Relaxed structures from a DFT study of these cases:
- a Se vacancy with added F near the interface of h-BN on monolayer WSe2
- a Se vacancy near the interface of h-BN on monolayer WSe2

They can include metastable forms and reference structures, such as a clean host or a free molecule. Learned potentials proposed many of the starting structures, and made any amorphous part.

A periodic cell (B84FN84Se32W16, net moment 1 μB), relaxed in r2SCAN+rVV10:
217
Lattice="13.1978 0 0 0 11.4296 0 0 0 16.7688" pbc="T T T"
Se 1.762 1.786 1.542
Se 5.063 1.776 1.529
Se 8.371 1.782 1.529
Se 11.673 1.78 1.54
Se 0.12 4.639 1.549
Se 3.414 4.639 1.541
Se 6.72 4.638 1.532
Se 10.031 4.637 1.539
Se 5.066 7.488 1.538
Se 8.369 7.482 1.538
Se 0.123 10.348 1.549
Se 3.412 10.347 1.535
Se 6.723 10.345 1.53
Se 10.024 10.346 1.535
Se 1.763 7.489 1.551
Se 11.67 7.496 1.551
W 0.12 0.827 3.213
W 3.414 0.827 3.197
W 6.72 0.825 3.199
W 10.023 0.827 3.195
W 1.77 3.685 3.214
W 5.067 3.684 3.194
W 8.376 3.688 3.195
W 11.671 3.681 3.214
W 0.118 6.54 3.22
W 3.421 6.54 3.213
W 6.717 6.537 3.206
W 10.019 6.537 3.213
W 1.773 9.396 3.214
W 5.069 9.392 3.195
W 8.371 9.389 3.197
W 11.669 9.401 3.214
Se 1.773 1.779 4.879
Se 5.055 1.785 4.852
Se 8.381 1.786 4.851
Se 11.661 1.773 4.88
Se 0.119 4.633 4.887
Se 3.428 4.632 4.879
Se 6.719 4.628 4.872
Se 10.017 4.631 4.88
Se 1.771 7.492 4.884
Se 5.072 7.498 4.877
Se 8.363 7.491 4.877
Se 11.663 7.498 4.884
Se 6.72 10.335 4.852
Se 0.123 10.35 4.883
Se 3.429 10.354 4.875
Se 10.009 10.355 4.875
F 6.717 0.835 6.729
B 6.723 0.836 8.208
N 1.066 3.561 8.341
N 11.908 4.377 8.336
B 1.537 4.921 8.345
B 12.376 5.737 8.329
N 0.593 6.01 8.315
N 11.434 6.825 8.345
B 1.066 7.37 8.332
B 11.904 8.187 8.338
N 0.122 8.459 8.32
B 0.598 9.82 8.345
B 2.492 0.023 8.39
N 3.898 0.293 8.438
N 10.502 0.294 8.43
B 0.129 0.838 8.378
N 1.541 1.11 8.383
B 10.968 1.655 8.418
N 12.384 1.928 8.38
B 2.011 2.472 8.389
N 3.417 2.747 8.438
N 10.03 2.745 8.433
B 12.851 3.287 8.351
N 7.664 3.554 8.44
B 3.892 4.104 8.426
B 10.492 4.102 8.384
N 5.303 4.379 8.444
B 8.132 4.908 8.4
N 2.947 5.194 8.381
N 9.549 5.191 8.383
B 5.777 5.733 8.412
N 7.192 6.003 8.387
B 3.421 6.552 8.387
B 10.017 6.552 8.371
N 4.833 6.822 8.404
B 7.662 7.365 8.405
N 2.478 7.641 8.364
N 9.078 7.641 8.385
B 5.308 8.182 8.431
N 6.721 8.447 8.445
B 2.954 9.001 8.384
B 9.543 9.008 8.388
N 4.362 9.267 8.435
N 10.964 9.275 8.352
N 2.01 10.091 8.355
N 8.606 10.091 8.436
B 11.437 10.637 8.382
N 12.853 10.908 8.366
B 9.076 0.033 8.486
B 4.377 1.661 8.493
B 8.61 2.455 8.49
B 6.242 3.275 8.495
B 7.182 9.821 8.493
B 4.85 10.63 8.49
N 8.16 1.113 8.568
N 5.765 1.941 8.574
N 6.244 10.883 8.571
N 0.112 0.839 11.638
B 1.527 1.111 11.642
B 12.367 1.928 11.637
N 1.998 2.472 11.646
N 12.839 3.289 11.632
B 1.055 3.56 11.632
N 10.482 4.105 11.645
B 11.896 4.377 11.629
N 1.527 4.921 11.629
B 2.942 5.193 11.639
B 9.539 5.194 11.644
N 12.368 5.738 11.622
B 0.584 6.01 11.621
N 3.412 6.554 11.642
N 10.012 6.555 11.638
B 11.425 6.826 11.625
N 1.055 7.371 11.623
B 2.47 7.643 11.633
B 9.069 7.644 11.647
N 11.897 8.187 11.627
B 0.113 8.459 11.623
N 2.941 9.004 11.646
B 10.953 9.276 11.638
N 0.584 9.82 11.631
B 1.998 10.092 11.64
N 11.425 10.636 11.643
B 12.838 10.908 11.634
N 2.469 0.023 11.653
N 9.069 0.023 11.672
B 3.885 0.296 11.663
B 10.48 0.295 11.652
N 6.712 0.84 11.69
B 8.123 1.111 11.664
N 4.354 1.656 11.675
N 10.953 1.656 11.651
B 5.771 1.927 11.666
N 8.597 2.473 11.673
B 3.413 2.743 11.655
B 10.009 2.744 11.652
N 6.241 3.29 11.678
B 7.654 3.56 11.666
N 3.884 4.105 11.657
B 5.299 4.376 11.661
N 8.126 4.922 11.661
N 5.769 5.738 11.661
B 7.184 6.011 11.657
B 4.827 6.827 11.652
N 7.655 7.371 11.66
N 5.298 8.188 11.662
B 6.712 8.461 11.663
N 9.54 9.003 11.653
B 4.356 9.278 11.657
N 7.184 9.82 11.677
B 8.596 10.093 11.663
N 4.825 10.636 11.675
B 6.241 10.911 11.666
B 2.472 0.019 14.898
B 9.07 0.019 14.901
N 3.886 0.292 14.914
N 10.485 0.292 14.911
B 0.115 0.836 14.874
B 6.714 0.836 14.882
N 1.529 1.107 14.882
N 8.128 1.107 14.89
B 4.358 1.652 14.902
B 10.957 1.652 14.896
N 5.772 1.925 14.891
N 12.371 1.925 14.88
B 2.001 2.468 14.896
B 8.599 2.467 14.901
N 3.415 2.741 14.913
N 10.014 2.741 14.911
B 6.243 3.284 14.904
B 12.842 3.285 14.893
N 1.058 3.557 14.905
N 7.657 3.557 14.915
B 3.885 4.102 14.899
B 10.484 4.102 14.896
N 5.299 4.373 14.914
N 11.899 4.373 14.904
B 1.53 4.918 14.893
B 8.128 4.918 14.901
N 2.943 5.191 14.882
N 9.541 5.19 14.884
B 5.771 5.734 14.902
B 12.37 5.734 14.892
N 0.587 6.007 14.902
N 7.185 6.007 14.913
B 3.415 6.55 14.876
B 10.013 6.551 14.875
N 4.828 6.822 14.885
N 11.427 6.822 14.878
B 1.059 7.367 14.891
B 7.657 7.367 14.9
N 2.473 7.639 14.881
N 9.072 7.639 14.884
B 5.3 8.182 14.9
B 11.899 8.183 14.891
N 0.115 8.456 14.903
N 6.714 8.455 14.915
B 2.944 8.999 14.897
B 9.542 9 14.898
N 4.358 9.271 14.912
N 10.957 9.272 14.905
B 0.586 9.817 14.893
B 7.185 9.817 14.902
N 2 10.088 14.907
N 8.599 10.088 14.914
B 4.829 10.633 14.903
B 11.428 10.633 14.896
N 6.242 10.905 14.891
N 12.841 10.905 14.88

A periodic cell (B84FN84Se32W16, charge +1), relaxed in r2SCAN+rVV10:
217
Lattice="13.1978 0 0 0 11.4296 0 0 0 16.7688" pbc="T T T"
Se 1.787 1.763 1.534
Se 5.09 1.753 1.521
Se 8.399 1.761 1.521
Se 11.698 1.758 1.533
Se 0.147 4.617 1.542
Se 3.44 4.618 1.536
Se 6.744 4.617 1.524
Se 10.057 4.614 1.529
Se 1.788 7.466 1.542
Se 5.094 7.466 1.529
Se 8.396 7.463 1.532
Se 11.695 7.473 1.547
Se 0.151 10.326 1.54
Se 3.438 10.325 1.532
Se 6.747 10.324 1.524
Se 10.051 10.321 1.525
W 0.145 0.804 3.207
W 3.44 0.809 3.192
W 6.749 0.806 3.192
W 10.048 0.799 3.187
W 1.797 3.66 3.209
W 5.094 3.659 3.188
W 8.401 3.669 3.187
W 11.698 3.66 3.208
W 0.146 6.518 3.215
W 3.447 6.524 3.207
W 6.746 6.517 3.2
W 10.041 6.51 3.207
W 1.797 9.37 3.208
W 5.095 9.366 3.19
W 8.398 9.37 3.192
W 11.699 9.383 3.208
Se 5.082 1.762 4.848
Se 8.411 1.766 4.844
Se 6.745 10.316 4.848
Se 11.685 1.75 4.873
Se 1.797 1.756 4.875
Se 0.146 4.611 4.882
Se 3.455 4.612 4.872
Se 6.744 4.606 4.867
Se 10.042 4.607 4.876
Se 1.796 7.468 4.882
Se 5.099 7.475 4.874
Se 8.391 7.47 4.872
Se 11.688 7.475 4.876
Se 0.151 10.329 4.879
Se 3.454 10.333 4.868
Se 10.036 10.332 4.872
F 6.765 0.834 6.727
B 6.761 0.85 8.203
N 1.102 3.576 8.338
N 11.944 4.392 8.334
B 1.573 4.937 8.343
B 12.413 5.753 8.327
N 0.63 6.025 8.311
N 11.471 6.84 8.342
B 1.103 7.386 8.331
B 11.941 8.202 8.336
N 0.159 8.474 8.316
B 0.634 9.835 8.345
B 2.526 0.038 8.394
N 3.934 0.309 8.442
N 10.537 0.309 8.431
B 0.164 0.854 8.378
N 1.577 1.125 8.383
B 11.004 1.671 8.419
N 12.42 1.943 8.379
B 2.047 2.487 8.389
N 3.454 2.762 8.437
N 10.066 2.761 8.434
B 12.887 3.303 8.35
N 7.701 3.57 8.439
B 3.929 4.12 8.424
B 10.529 4.118 8.385
N 5.34 4.394 8.441
B 8.17 4.926 8.4
N 2.985 5.21 8.379
N 9.585 5.207 8.382
B 5.814 5.75 8.414
N 7.229 6.02 8.387
B 3.458 6.569 8.389
B 10.055 6.567 8.371
N 4.87 6.838 8.409
B 7.7 7.381 8.41
N 2.515 7.656 8.364
N 9.115 7.656 8.387
B 5.345 8.197 8.438
B 2.989 9.016 8.388
B 9.581 9.022 8.392
N 4.399 9.283 8.442
N 11.001 9.29 8.352
N 2.047 10.106 8.358
N 8.643 10.106 8.443
B 11.475 10.651 8.381
N 12.889 10.923 8.363
B 9.114 0.047 8.491
B 4.411 1.677 8.491
B 8.648 2.474 8.491
B 6.279 3.294 8.489
N 6.758 8.464 8.451
B 7.221 9.833 8.5
B 4.884 10.645 8.497
N 8.195 1.128 8.567
N 5.802 1.956 8.557
N 6.281 10.9 8.572
N 0.081 0.843 11.637
B 1.496 1.115 11.644
N 10.922 1.66 11.649
B 12.336 1.932 11.638
N 1.967 2.476 11.645
N 12.808 3.293 11.631
B 1.024 3.565 11.633
N 10.451 4.109 11.643
B 11.865 4.381 11.63
N 1.496 4.925 11.628
B 2.91 5.197 11.64
B 9.508 5.198 11.645
N 12.337 5.742 11.622
B 0.553 6.014 11.622
N 3.381 6.558 11.642
N 9.98 6.558 11.638
B 11.394 6.83 11.627
N 1.024 7.375 11.623
B 2.439 7.647 11.635
B 9.037 7.647 11.65
N 11.866 8.191 11.627
B 0.082 8.463 11.625
N 2.91 9.008 11.647
B 10.922 9.279 11.64
N 0.553 9.824 11.631
B 1.967 10.096 11.642
N 11.394 10.64 11.642
B 12.808 10.912 11.635
N 2.438 0.027 11.653
N 9.037 0.026 11.671
B 3.853 0.299 11.666
B 10.45 0.299 11.653
N 6.68 0.844 11.69
B 8.091 1.115 11.665
N 4.323 1.66 11.674
B 5.739 1.931 11.669
N 8.566 2.477 11.669
B 3.382 2.748 11.656
B 9.978 2.748 11.652
N 6.209 3.294 11.675
B 7.623 3.565 11.665
N 3.852 4.109 11.655
B 5.267 4.381 11.661
N 8.095 4.926 11.659
N 5.738 5.742 11.66
B 7.153 6.015 11.659
B 4.796 6.831 11.654
N 7.624 7.375 11.66
N 5.267 8.192 11.664
B 6.681 8.465 11.666
N 9.509 9.007 11.654
B 4.324 9.281 11.661
N 7.152 9.824 11.677
B 8.565 10.096 11.666
N 4.794 10.641 11.677
B 6.209 10.915 11.671
B 2.448 0.028 14.9
B 9.047 0.028 14.903
N 3.862 0.301 14.917
N 10.461 0.301 14.913
B 0.092 0.845 14.875
B 6.69 0.845 14.883
N 1.505 1.116 14.883
N 8.104 1.116 14.89
B 4.334 1.661 14.902
B 10.933 1.661 14.896
N 5.748 1.934 14.89
N 12.347 1.934 14.88
B 1.977 2.477 14.896
B 8.576 2.477 14.9
N 3.391 2.75 14.914
N 9.99 2.75 14.912
B 6.219 3.294 14.903
B 12.818 3.294 14.893
N 1.034 3.566 14.905
N 7.633 3.566 14.915
B 3.862 4.111 14.9
B 10.46 4.111 14.896
N 5.276 4.382 14.916
N 11.875 4.382 14.906
B 1.506 4.927 14.895
B 8.104 4.927 14.903
N 2.919 5.2 14.885
N 9.518 5.2 14.888
B 5.747 5.743 14.903
B 12.346 5.743 14.893
N 0.563 6.016 14.904
N 7.162 6.016 14.916
B 3.391 6.56 14.877
B 9.99 6.56 14.876
N 4.804 6.831 14.887
N 11.403 6.831 14.88
B 1.035 7.376 14.892
B 7.633 7.376 14.901
N 2.449 7.649 14.882
N 9.048 7.649 14.885
B 5.276 8.192 14.901
B 11.875 8.192 14.892
N 0.091 8.464 14.905
N 6.69 8.464 14.918
B 2.92 9.009 14.898
B 9.518 9.009 14.899
N 4.334 9.28 14.915
N 10.933 9.281 14.906
B 0.562 9.826 14.895
B 7.161 9.826 14.905
N 1.976 10.097 14.91
N 8.575 10.097 14.917
B 4.805 10.642 14.905
B 11.404 10.642 14.898
N 6.218 10.914 14.895
N 12.817 10.914 14.884

A periodic cell (B84FN84Se32W16, charge +1), relaxed in r2SCAN+rVV10:
217
Lattice="13.1978 0 0 0 11.4296 0 0 0 16.7688" pbc="T T T"
Se 1.624 1.263 1.548
Se 4.926 1.262 1.539
Se 3.26 4.13 1.536
Se 6.584 4.122 1.538
Se 9.876 4.117 1.546
Se 1.619 6.963 1.524
Se 4.928 6.981 1.544
Se 8.224 6.972 1.54
Se 11.521 6.972 1.549
Se 3.271 9.84 1.539
Se 6.572 9.837 1.54
Se 9.887 9.845 1.527
Se 13.165 9.843 1.539
Se 8.225 1.267 1.551
Se 11.518 1.263 1.559
Se 13.171 4.115 1.558
W 3.281 0.316 3.216
W 6.574 0.308 3.215
W 9.861 0.302 3.22
W 13.178 0.315 3.218
W 1.629 3.159 3.22
W 4.916 3.189 3.189
W 8.233 3.17 3.22
W 11.517 3.168 3.225
W 3.274 6.035 3.208
W 6.57 6.018 3.211
W 9.866 6.017 3.214
W 13.182 6.032 3.214
W 1.611 8.859 3.186
W 4.918 8.887 3.212
W 8.254 8.89 3.189
W 11.52 8.887 3.208
Se 1.628 1.261 4.896
Se 4.926 1.296 4.86
Se 8.218 1.263 4.893
Se 11.518 1.256 4.888
Se 3.278 4.129 4.879
Se 6.565 4.117 4.878
Se 9.871 4.124 4.896
Se 13.178 4.122 4.885
Se 1.625 6.981 4.884
Se 4.926 6.982 4.884
Se 8.22 6.987 4.872
Se 11.521 6.978 4.876
Se 3.243 9.82 4.856
Se 6.597 9.817 4.857
Se 9.873 9.83 4.888
Se 13.178 9.829 4.873
F 4.913 10.793 6.646
B 4.913 10.792 8.148
N 12.45 2.087 8.347
N 10.095 2.902 8.341
B 12.921 3.447 8.347
B 10.564 4.263 8.331
N 11.977 4.535 8.325
B 8.206 5.077 8.341
N 9.621 5.351 8.324
B 12.449 5.896 8.344
N 0.664 6.166 8.346
B 10.092 6.713 8.344
N 11.041 9.432 8.344
B 9.154 0.181 8.417
N 10.569 0.452 8.359
B 0.197 0.999 8.389
B 11.038 1.813 8.351
N 5.852 2.08 8.426
B 2.08 2.63 8.422
B 8.681 2.627 8.387
N 3.491 2.905 8.436
B 6.321 3.436 8.387
N 1.136 3.719 8.36
N 7.737 3.716 8.357
B 3.964 4.259 8.402
N 5.379 4.529 8.379
B 1.608 5.078 8.364
N 3.021 5.349 8.381
B 5.848 5.891 8.396
N 7.263 6.166 8.351
B 3.494 6.709 8.426
N 11.507 6.984 8.356
B 1.14 7.526 8.379
B 7.732 7.532 8.372
N 2.549 7.793 8.429
N 9.151 7.8 8.35
B 11.982 8.344 8.352
N 0.198 8.616 8.354
N 6.793 8.615 8.417
B 9.625 9.161 8.374
B 0.675 9.978 8.377
N 2.084 10.249 8.421
N 8.688 10.248 8.423
B 11.512 10.794 8.352
N 12.925 11.066 8.355
B 2.561 0.188 8.47
N 3.954 0.466 8.502
B 6.799 0.983 8.475
N 1.604 1.273 8.451
N 8.217 1.271 8.452
B 4.43 1.806 8.465
N 4.908 6.974 8.453
B 5.372 8.343 8.467
B 3.034 9.155 8.461
N 4.432 9.412 8.501
B 7.265 9.986 8.461
N 6.344 11.067 8.51
N 9.095 0.171 11.647
B 10.509 0.443 11.637
N 0.14 0.987 11.643
B 8.152 1.259 11.649
N 10.981 1.803 11.633
B 12.395 2.075 11.634
N 8.624 2.62 11.643
B 10.038 2.892 11.632
N 12.867 3.436 11.631
B 1.083 3.708 11.64
B 7.682 3.709 11.643
N 10.51 4.253 11.624
B 11.924 4.525 11.624
N 1.554 5.069 11.641
N 8.153 5.069 11.636
B 2.969 5.342 11.65
B 9.567 5.341 11.627
N 12.395 5.885 11.624
B 0.612 6.158 11.634
B 7.211 6.158 11.644
N 10.039 6.702 11.626
B 11.453 6.974 11.625
N 1.083 7.518 11.642
N 7.682 7.518 11.647
B 9.095 7.79 11.636
N 11.924 8.335 11.63
B 0.14 8.607 11.637
N 9.567 9.151 11.64
B 10.981 9.423 11.634
N 0.611 9.968 11.646
B 8.623 10.239 11.647
N 11.452 10.784 11.636
B 12.867 11.056 11.64
N 2.496 0.171 11.662
B 3.912 0.442 11.655
N 6.739 0.988 11.661
B 1.555 1.259 11.65
N 4.382 1.804 11.665
B 5.796 2.075 11.658
N 2.026 2.62 11.652
B 3.44 2.892 11.656
N 6.268 3.437 11.655
N 3.911 4.253 11.656
B 5.325 4.525 11.654
N 5.797 5.886 11.654
N 3.44 6.702 11.655
B 4.854 6.975 11.656
B 2.498 7.792 11.651
N 5.325 8.335 11.663
B 6.739 8.608 11.654
N 2.968 9.151 11.661
B 4.383 9.425 11.654
N 7.21 9.967 11.659
B 2.026 10.24 11.654
N 4.853 10.784 11.667
B 6.266 11.056 11.652
B 2.5 0.167 14.895
B 9.099 0.167 14.891
N 3.914 0.439 14.918
N 10.513 0.439 14.909
B 0.144 0.984 14.889
B 6.743 0.984 14.894
N 1.558 1.256 14.876
N 8.157 1.256 14.875
B 4.386 1.8 14.908
B 10.985 1.8 14.901
N 5.801 2.073 14.91
N 12.399 2.073 14.904
B 2.029 2.616 14.892
B 8.628 2.616 14.889
N 3.443 2.888 14.911
N 10.042 2.888 14.903
B 6.271 3.433 14.905
B 12.87 3.433 14.9
N 1.087 3.705 14.907
N 7.686 3.705 14.908
B 3.914 4.249 14.907
B 10.513 4.249 14.898
N 5.328 4.521 14.913
N 11.927 4.522 14.902
B 1.558 5.066 14.905
B 8.157 5.066 14.905
N 2.972 5.338 14.91
N 9.571 5.338 14.904
B 5.799 5.882 14.894
B 12.398 5.882 14.885
N 0.614 6.154 14.905
N 7.213 6.154 14.911
B 3.444 6.699 14.891
B 10.043 6.699 14.884
N 4.857 6.97 14.877
N 11.456 6.971 14.865
B 1.087 7.515 14.899
B 7.685 7.515 14.902
N 2.501 7.788 14.905
N 9.1 7.788 14.901
B 5.329 8.331 14.892
B 11.928 8.33 14.883
N 0.144 8.603 14.902
N 6.743 8.602 14.908
B 2.972 9.148 14.904
B 9.571 9.148 14.898
N 4.387 9.419 14.913
N 10.986 9.419 14.901
B 0.615 9.964 14.901
B 7.214 9.964 14.905
N 2.029 10.236 14.91
N 8.627 10.236 14.908
B 4.857 10.78 14.913
B 11.456 10.78 14.903
N 6.271 11.053 14.915
N 12.87 11.053 14.906

A periodic cell (B84FN84Se32W16, charge +1), relaxed in r2SCAN+rVV10:
217
Lattice="13.1978 0 0 0 11.4296 0 0 0 16.7688" pbc="T T T"
Se 4.713 1.308 1.508
Se 8.076 1.307 1.51
Se 3.078 4.13 1.546
Se 9.713 4.131 1.547
Se 4.727 6.945 1.509
Se 8.063 6.947 1.509
Se 12.993 9.846 1.546
Se 3.053 9.854 1.51
Se 9.742 9.854 1.512
Se 1.438 1.274 1.56
Se 11.352 1.276 1.559
Se 6.398 4.13 1.56
Se 12.996 4.129 1.553
Se 1.437 6.985 1.559
Se 11.35 6.984 1.56
Se 6.395 9.848 1.589
W 3.108 0.314 3.207
W 9.685 0.316 3.208
W 12.994 0.308 3.222
W 6.394 0.468 3.169
W 1.443 3.182 3.223
W 4.722 3.179 3.213
W 8.072 3.179 3.213
W 11.351 3.183 3.224
W 3.099 6.023 3.216
W 9.69 6.024 3.217
W 12.995 6.027 3.225
W 6.397 6.055 3.204
W 4.622 8.821 3.167
W 8.171 8.821 3.17
W 1.439 8.904 3.216
W 11.354 8.905 3.218
Se 6.394 9.847 4.471
Se 1.45 1.267 4.879
Se 4.733 1.291 4.888
Se 8.055 1.291 4.888
Se 11.341 1.268 4.88
Se 3.087 4.131 4.893
Se 6.397 4.139 4.864
Se 9.703 4.131 4.894
Se 12.996 4.127 4.897
Se 1.445 6.988 4.882
Se 4.737 6.971 4.886
Se 8.052 6.973 4.89
Se 11.344 6.987 4.883
Se 3.082 9.847 4.888
Se 9.713 9.849 4.89
Se 12.995 9.843 4.896
F 6.379 9.846 6.227
B 0.218 0.996 8.349
B 11.058 1.811 8.346
N 12.472 2.084 8.323
N 10.115 2.9 8.343
B 12.944 3.445 8.325
N 1.161 3.717 8.318
B 10.586 4.262 8.342
N 12 4.534 8.33
B 1.632 5.078 8.331
N 3.046 5.351 8.346
B 12.472 5.895 8.348
N 0.688 6.166 8.332
N 0.218 8.615 8.344
N 12.944 11.065 8.339
B 2.575 0.179 8.408
B 9.172 0.179 8.446
N 3.989 0.451 8.444
N 10.585 0.451 8.369
N 1.632 1.268 8.377
B 4.46 1.811 8.416
N 5.874 2.084 8.423
B 2.103 2.628 8.355
B 8.701 2.627 8.387
N 3.518 2.9 8.36
B 6.345 3.444 8.387
N 7.759 3.717 8.365
B 3.988 4.261 8.362
N 5.402 4.534 8.376
B 8.229 5.079 8.376
N 9.643 5.351 8.356
B 5.873 5.895 8.423
N 7.287 6.167 8.419
B 3.518 6.712 8.397
B 10.115 6.712 8.386
N 11.529 6.983 8.375
B 1.161 7.527 8.352
N 2.576 7.8 8.379
N 9.172 7.8 8.427
B 12.001 8.343 8.363
B 3.048 9.161 8.429
B 9.643 9.161 8.433
N 11.057 9.432 8.366
B 0.689 9.976 8.358
N 2.103 10.248 8.39
B 11.529 10.793 8.358
B 6.816 0.995 8.502
N 8.23 1.268 8.455
N 4.931 6.983 8.458
B 7.757 7.528 8.485
B 5.404 8.343 8.533
N 4.46 9.432 8.512
N 8.7 10.248 8.493
B 4.933 10.793 8.531
N 6.818 8.612 8.59
B 7.287 9.976 8.579
N 6.345 11.069 8.602
B 10.579 0.454 11.649
N 0.209 0.998 11.626
B 1.623 1.27 11.635
N 11.05 1.815 11.633
B 12.464 2.087 11.622
N 2.095 2.631 11.63
B 3.509 2.903 11.645
B 10.107 2.903 11.639
N 12.936 3.447 11.616
B 1.152 3.72 11.62
N 3.98 4.264 11.645
N 10.579 4.264 11.63
B 11.993 4.536 11.62
N 1.623 5.08 11.623
B 3.037 5.353 11.639
B 9.636 5.352 11.646
N 12.464 5.896 11.621
B 0.68 6.169 11.624
N 10.107 6.713 11.65
B 11.521 6.985 11.635
N 1.152 7.529 11.634
N 11.993 8.346 11.636
B 0.209 8.618 11.634
B 11.05 9.434 11.65
N 0.68 9.979 11.638
N 11.521 10.795 11.641
B 12.935 11.067 11.633
N 2.566 0.182 11.655
N 9.165 0.182 11.675
B 3.98 0.454 11.676
N 6.808 0.999 11.695
B 8.222 1.271 11.676
N 4.451 1.815 11.667
B 5.865 2.087 11.675
N 8.694 2.631 11.657
N 6.337 3.448 11.664
B 7.751 3.72 11.659
B 5.394 4.536 11.658
N 8.222 5.08 11.658
N 5.865 5.897 11.67
B 7.279 6.169 11.674
N 3.508 6.713 11.656
B 4.923 6.985 11.677
N 7.751 7.529 11.693
B 2.566 7.802 11.653
B 9.165 7.801 11.674
N 5.394 8.346 11.702
B 6.808 8.618 11.704
N 3.037 9.162 11.671
N 9.636 9.162 11.675
B 4.451 9.434 11.693
N 7.28 9.979 11.714
B 2.094 10.251 11.654
B 8.694 10.251 11.69
N 4.922 10.795 11.703
B 6.337 11.068 11.704
B 2.564 0.178 14.888
B 9.163 0.178 14.895
N 3.978 0.449 14.916
N 10.577 0.449 14.906
B 0.209 0.994 14.886
B 6.808 0.995 14.908
N 1.622 1.266 14.87
N 8.221 1.266 14.882
B 4.45 1.81 14.911
B 11.05 1.81 14.899
N 5.865 2.083 14.922
N 12.464 2.083 14.901
B 2.093 2.626 14.889
B 8.693 2.626 14.897
N 3.508 2.898 14.908
N 10.107 2.898 14.905
B 6.336 3.444 14.912
B 12.934 3.443 14.896
N 1.151 3.715 14.905
N 7.75 3.715 14.92
B 3.978 4.26 14.903
B 10.578 4.259 14.898
N 5.392 4.532 14.907
N 11.991 4.532 14.893
B 1.622 5.076 14.901
B 8.221 5.076 14.913
N 3.036 5.349 14.906
N 9.635 5.349 14.911
B 5.864 5.892 14.895
B 12.463 5.892 14.88
N 0.679 6.164 14.897
N 7.278 6.164 14.915
B 3.508 6.709 14.893
B 10.108 6.709 14.895
N 4.922 6.981 14.882
N 11.521 6.981 14.871
B 1.151 7.524 14.898
B 7.75 7.524 14.919
N 2.565 7.798 14.909
N 9.164 7.797 14.92
B 5.393 8.341 14.912
B 11.992 8.34 14.89
N 0.208 8.613 14.901
N 6.807 8.613 14.936
B 3.036 9.158 14.908
B 9.636 9.158 14.913
N 4.45 9.43 14.932
N 11.05 9.43 14.913
B 0.679 9.974 14.896
B 7.278 9.974 14.928
N 2.093 10.247 14.898
N 8.692 10.247 14.918
B 4.921 10.791 14.928
B 11.521 10.791 14.905
N 6.336 11.064 14.939
N 12.935 11.064 14.903
